Computed values

RbAsH4 (C2); DFT (PBEsol); lattice parameter along the a axis 7.517 Å; unit-cell parameter b 4.661 Å; c 6.219 Å; mass per unit volume 2.651 g/cm3; average nearest-neighbor distance 1.849 Å; ∠(a, c) of the conventional cell 109.0 °